Calculated properties

r2SCAN+rVV10 run on methylated amorphous SiO2 with 2.8 Si-CH3/nm² and 1.4 OH/nm² (model of SiOCH), reaction O-H* + SiH2I2 → O-SiH2I* + HI at a full inhibitor layer of (dimethylamino)trimethylsilane (bound by SiMe3(NMe2) + H* → SiC3H9* + C2H7N; 0.7 per nm²), 1.45 nm² cell (remark: one patch of a glass that a learned potential made; the slab may have a lower form) finished: partial charge of the reacting O atom at the transition state from Bader analysis = -1.55 e, partial charge of the reacting H atom at the transition state from Bader analysis = 0.62 e, partial charge of the reacting Si atom at the transition state from Bader analysis = 2.55 e, partial charge of the reacting I atom at the transition state from Bader analysis = -0.55 e